First-principles data

| Crystal | Symmetry | Case | Theory | Remark | Result |
|---|---|---|---|---|---|
| 4Hb-TaS2 | P63/mmc | - | r2SCAN+SOC | - | density of states within about 0.4 eV of the Fermi energy 0.493 states/eV per atom |
| Cs3As | P63cm | point defect S_As, 1 in 6 | PBEsol | - | substitution energy E_sub -1.5 eV |
| LN-type TiZnO3 | - | - | HSE06 | - | mean atomic volume 10 Å3/atom |
| Hf3Zr2CN4 | R3m | neutral N vacancy (site 2 of 4), 30-atom cell | r2SCAN+D3(BJ)-ATM | - | density of states within about 0.4 eV of the Fermi energy 0.280 states/eV per atom |
| CaSiO3-walstromite | - | - | GW (G0W0@r2SCAN) | - | calculated widest band gap in the vicinity of the Fermi level 7.370 eV; calculated E_LUMO − E_HOMO 7.370 eV |
| Fe2NbTaB2 | Amm2 | neutral point defect v_Ta, 30-atom cell, from the pure elements | r2SCAN | - | formation energy 4.6 eV |
| Zr3O | P6322 | (11-20) face, 5.6 Å film | PBEsol | - | γ_surf 2.3 J/m^2 |
| SnRbCl3 | P21/m | (100) face, 11.0 Å film | HSE06 | - | calculated E_gap 4.3 eV |
| BeP2 | P21/c | neutral point defect Cu_i, 24-atom cell, Be-rich | r2SCAN | - | formation energy 1.8 eV |
| In7PAs4Sb2 | R3m | neutral point defect v_As (site 3 of 4), 42-atom cell, from the pure elements | HSE06 | doubtful: it includes the strain energy of another functional's geometry | formation energy 2.9 eV |
| TiHf2Mg3N6 | C2/m | - | PBEsol | - | B0 197 GPa |
| Co2AuSn4 | R-3m | (10-11) surface, 10.7 Å film | SCAN+rVV10 | doubtful: it includes the strain energy of another functional's geometry | γ_surf 1.2 J/m^2 |
| AlTi | I41/amd | (001) face, 6.6 Å film | PBEsol | - | density of states within about 0.2 eV of the Fermi energy 1.019 states/eV per atom |
| ZrHf4S8Te2 | C2/m | isolated sheet, 2 layers | vdW-DF2 | - | valence band maximum below the vacuum level 5.2 eV |
| Bi2AuSb | R-3m | (10-10) face, 3.7 Å film | HSE06 | doubtful: it includes the strain energy of another functional's geometry | γ_surf 0.3 J/m^2 |
| TiPtNi3Al5 | P1 | neutral Ni vacancy (next to 8 Al, 2 Ni and 2 Pt), 30-atom cell | r2SCAN | - | mean radial displacement of the defect's first coordination shell (positive outward) -0.018 angstrom; max. displacement of host atoms 0.158 angstrom |